Simulation summary

freestanding anatase (I41/amd) TiO2 (110) slab with 10 cation layers, bare by PBEsol on r2SCAN+rVV10 geometries (remark: not checked against measurements; these methods wrongly put other TiO2 phases below rutile) => energy relative to bulk rutile (P42/mnm) 313.7 meV per cation, relative energy of the corresponding bulk phase (bulk rutile, P42/mnm, taken as zero) -63.4 meV per cation